Calculated properties

3C-SiC, germanium dopant on a silicon site, neutral point defects, number density 1·10²⁰ cm⁻³ by HSE06 (partly with r²SCAN force constants) + T-matrix and Boltzmann transport (remark: the same calculation in r2SCAN missed its lab check) => mean phonon-defect scattering rate from the force-constant change alone (2 THz) 0.0014 ns⁻¹, mean phonon-defect scattering rate from the force-constant change alone (3 THz) 0.0097 ns⁻¹, mean phonon-defect scattering rate from the force-constant change alone (4 THz) 0.047 ns⁻¹, mean phonon-defect scattering rate from the force-constant change alone (6 THz) 0.52 ns⁻¹, mean phonon-defect scattering rate from the force-constant change alone (8 THz) 4.5 ns⁻¹, mean phonon-defect scattering rate from the force-constant change alone (12 THz) 5.6 ns⁻¹
free pair of neutral rhodium and palladium atoms, head-on impact, CM-frame energies, lowest electronic state obtained by scalar-relativistic r²SCAN (remark: not checked against measurements) => distance of closest approach (at 1000 eV) 0.695 Å, distance of closest approach (at 3000 eV) 0.4979 Å
reduced-density amorphous InGaZnO4 (ρ = 5.53 g cm⁻³), Zn atom (bonded to 4 O; 2.54 Å from the defect) at interstitial H (charge -1; as H on metal; nearest metals Zn at 1.6 Å, Zn at 1.7 Å, Zn at 2.5 Å, Zn at 2.9 Å and Zn at 3.1 Å) by r²SCAN (remark: such values missed their lab check; a learned potential made the glass; usually not the lowest form at this charge; includes a lasting rearrangement of the glass; the sign means little, as η is near 1) => quadrupole coupling C_Q of ⁶⁷Zn -26.6 MHz, field-gradient asymmetry η 0.92
Ru (0001), bare, inhibitor layer of iodoethane (bound by EtI → C2H4* + I* + ½ H2), 1.57 nm² surface unit cell by rev-vdW-DF2//r²SCAN+rVV10 (remark: r2SCAN+rVV10 missed its lab check on layers' densities and losses; the first product reacted further) => saturation coverage (until sites run out or further molecules gain over 1.9 eV less than the first) 2.5 molecules per nm²
Cl-terminated (-111) surface of monoclinic HfO2 with 9.2 Cl atoms per nm², reaction Hf(THF)2* + 4 Cl* → Hf vacancy + HfCl4(THF)2(g) at a top Hf atom (originally bonded to 4 O and 3 Cl), surface unit cell of 1.31 nm² by HSE06-D3(BJ)//r²SCAN+rVV10 (remark: not checked against measurements; a state may be metastable; crowded by its periodic images; includes the strain of a crowded layer; may include a rearrangement of the surface) => desorption energy of the etch product 2.08 eV
gas-phase dissociative electron attachment e⁻ + GaBr3(NCMe) → GaBr3⁻ + MeCN, NCMe: acetonitrile by B2GP-PLYP-D3(BJ)//ωB97X-D3(BJ) (remark: not checked against measurements) => thermochemical threshold energy at 0 K -1.10 eV
La,Ti-codoped m-Hf0.5Zr0.5O2 (P21/c), 6.25% La and 3.12% Ti per cation site, compensating V_O on 1.56% of O sites, σ = 0, single SQS configuration, Zr15Hf14La2TiO63 by HSE (remark: not checked against measurements) => shortest edge of the pseudocubic cell 5.186 Å, middle edge of the pseudocubic cell 5.209 Å, longest edge of the pseudocubic cell 5.332 Å
amorphous In-Ga-Zn-O (In:Ga:Zn = 2:2:1), In atom (with a share of the trapped electrons; neighbours O at 2.15, 2.17 and 2.36 Å; nearest metal Ga at 2.69 Å; 3.96 Å from the defect) at interstitial H (charge -1; as a hydroxyl; nearest metals Zn at 2.5 Å, Ga at 2.5 Å, In at 2.7 Å, Ga at 2.8 Å and Ga at 2.8 Å) by r²SCAN (remark: not checked against measurements; a learned potential made the glass; metals trap two of the electrons, and in HSE06 such forms are almost never as stable as charge +1; without the cell's charged background, about 0.2 eV higher per unit of positive charge; with the core hole its sign may differ) => initial-state In 1s binding-energy shift (relative to its element's mean in the defect-free film) 0.55 eV, initial-state In 1s binding-energy shift (relative to the same atom without the defect) -0.16 eV
ZB InP, boron dopant on a phosphorus site, 1E20 defects/cc, defect charge -2, free-carrier scattering off by HSE06 (partly with r²SCAN force constants) + T-matrix and Boltzmann transport (remark: the same calculation in r2SCAN missed its lab check on dopants that give free carriers; the defect's scattering is probably a little low) => lattice thermal conductivity at 300 K (with only the defect's force-constant change) 42.7 W/(m K)
clean Ge(001)-2×1, reaction SiHCl3(g) → SiCl3* + H* (dissociative adsorption) at the two atoms of one dimer (bare Ge and bare Ge), 2.56 nm² cell by transition-state theory on r²SCAN+rVV10 (remark: this method missed its lab check on barriers) => log10 of the rate of crossing the barrier in s⁻¹ (from the gas at 1 Torr, per free site, 300 °C) -0.2, log10 of the rate of crossing the barrier in s⁻¹ (from the gas at 1 Torr, per free site, 400 °C) 0.0, log10 of the rate of crossing the barrier in s⁻¹ (from the gas at 1 Torr, per free site, 500 °C) 0.2, log10 of the rate constant of crossing the barrier in s⁻¹ (from the adsorbed state, 300 °C) 7.2, log10 of the rate constant of crossing the barrier in s⁻¹ (from the adsorbed state, 400 °C) 7.9, log10 of the rate constant of crossing the barrier in s⁻¹ (from the adsorbed state, 500 °C) 8.5
SiClCH2CHCH2 adsorbed on CoSi(100) exposing both Co and Si atoms by rev-vdW-DF2 (remark: this method missed its lab check) => formation energy (against CH4(g), SiH4(g), HCl(g) and H2(g)) 0.03 eV
clean Si0.5Ge0.5(001)-2×1, band of the antisymmetric As-H stretch of AsH2 bonded to Si (one mode per cell) at the reacting site after the step AsH3(g) → AsH2* + H* (at the two atoms of one dimer (bare Si and bare Si)), 2.5 nm² cell by GGA-PBEsol (remark: not checked against measurements; the product may have lower forms; rough, from few k-points) => infrared intensity (per cell, summed over both in-plane directions) 64 km/mol
amorphous Al2O3 with a surface OH density of 7.2 nm⁻², C atom (bonded to 3 H and N; one of 4 alike) of intact adsorbed SiMe2(NMe2)2, coverage 0.90 × 10¹⁴ cm⁻² by PBEsol ΔSCF on r²SCAN+rVV10 geometries (remark: not checked against measurements; one small patch, and a learned potential made the glass; the surface is metastable, as it has a lower form) => core-level C 1s binding-energy shift (relative to C bonded to 3 H and N in gaseous SiMe2(NMe2)2) 0.15 eV
gas-phase reaction ZrI3 → ZrI2 + I by ωB97M(2)//PBE0-D3(BJ) (remark: not checked against measurements; a ground state's spin is unsure) => reaction enthalpy at 298 K 361.0 kJ/mol
the gas-phase dissociative ionization e⁻ + BCl2(O2CH) → BCl2⁺ + O2CH + 2 e⁻ by ωB97M-V//ωB97X-D3(BJ) (remark: not checked against measurements) => thermochemical threshold energy at 0 K 12.91 eV
NiSi (Pnma), randomly located nickel vacancy defects (V_Ni), defect-to-lattice-site ratio 6.2:100, corresponding to 12% of the nickel positions by GGA-PBEsol (remark: a cell changed shape, which a film might not allow) => typical distance from Ni to the nearest Ni 2.62 Å, typical distance from Ni to the nearest Si 2.26 Å, typical distance from Si to the nearest Si 2.60 Å
H/Si(100)-(2×1) (1 ML, one H per dimer atom), C atom (in C7H10Ru; bonded to 3 C and Ru) of the adsorbed product of the step Si-H* + Ru(EtCp)(dmpd) → Si-Ru(EtCp)* + Hdmpd (dmpd = 2,4-dimethylpentadienyl), coverage 0.85 × 10¹⁴ cm⁻² by HSE06 ΔSCF on r²SCAN+rVV10 geometries (remark: not checked against measurements; the product may have lower forms; less sure, as electrons probably drifted into a level that the hole pulls down) => core-level C 1s binding-energy shift (relative to C bonded to 3 C and Ru in gaseous Ru(EtCp)(dmpd), 1.42, 1.43, 1.50 and 2.23 Å from its heavy neighbours) -0.32 eV
lone Mn atom on free-standing graphene with a N–O alternately co-doped double vacancy (4 rim atoms substituted) by HSE06+rVV10 on r²SCAN+rVV10 geometries (remark: the same calculation in r2SCAN+rVV10 missed its lab check) => binding energy (at its deepest site, against the free atom, positive if bound) 2.84 eV, energy relative to the free atom (at the transition state for passing through) -2.62 eV, energy relative to an adatom on the pristine sheet (at its deepest site) -2.81 eV, energy relative to an adatom on the pristine sheet (at the transition state for passing through) -2.59 eV
Ta4N3 (I4/mmm), aluminum diffusion by exchange with a vacancy, ordered alloy, substitutional on the Ta site, paired with a Ta vacancy by RPBE on r²SCAN geometries (remark: not checked against measurements) => solute-vacancy binding energy (positive if they attract) 0.12 eV
HfZrO4 (P2_1), hydrogen dopant on an oxygen site, ordered alloy, 2a site coordinated by 2 Zr, 1 Hf and 1 O at an average distance of 2.21 Å by DD-RSH-CAM (remark: this charge state isn't settled) => distance from the H atom to its nearest neighbour, Zr (charge -2) 1.99 Å, displacement of the H atom from the lattice site (charge -2) 0.48 Å, distance from the H atom to its nearest neighbour, Zr (charge -3) 1.88 Å, displacement of the H atom from the lattice site (charge -3) 0.74 Å
HfBi2 (Pnnm), crystal structure from r2SCAN, cell edges c, a, b in order of increasing length by r²SCAN + Boltzmann transport with a constant relaxation time (remark: this method missed its lab check on Hall coefficients for a constant mean free path; without dispersion, so weakly bound layers or chains may lie too far apart; the mean Hall coefficient's sign depends on the scattering that is assumed; so anisotropic that a polycrystal's value can lie far from the mean) => ordinary weak-field Hall coefficient at 295 K (negative if electron-like) (field along a) 6.88 ×10⁻¹⁰ m³/C, ordinary weak-field Hall coefficient at 295 K (negative if electron-like) (field along b) -7.75 ×10⁻¹⁰ m³/C, ordinary weak-field Hall coefficient at 295 K (negative if electron-like) (field along c) -13.9 ×10⁻¹⁰ m³/C, ordinary weak-field Hall coefficient at 295 K (negative if electron-like) (averaged over directions) -4.93 ×10⁻¹⁰ m³/C
the gas-phase ion-pair formation e⁻ + H3PO3 → HOPHO2⁺ (rearranged) + H⁻ + e⁻, parent molecule: phosphonic acid by r²SCAN-D4//ωB97X-D3(BJ) (remark: not checked against measurements) => thermochemical threshold energy at 0 K 11.20 eV
hydrogen interstitial (H_i) in a-In-Ga-Zn-O with In:Ga:Zn = 5:1:3 by HISS (remark: a learned potential made the glass; not checked against measurements; only 4 of 24 sites gave a value; in r2SCAN it would probably ionise first at some sites; a larger cell would probably lower r2SCAN's barrier at most sites) => standard deviation over sites of the lowest single-hop barrier (charge -1, from H on metal to a hydroxyl) 0.17 eV
PtAl (P2_13), isolated [111] wire in vacuum, 0.75 nm in diameter,, 26-atom Al13Pt13 repeat unit, axial transport at 300 K by RPBE on rescaled r²SCAN geometries (remark: not checked against measurements; partly reconstructed from the ideal cut; very sensitive to the Fermi level) => ballistic conductance (Fermi level shifted by -0.2 eV) 1.62 G₀, ballistic conductance (Fermi level shifted by -0.1 eV) 0.801 G₀, ballistic conductance (Fermi level shifted by +0.1 eV) 2.20 G₀, ballistic conductance (Fermi level shifted by +0.2 eV) 2.22 G₀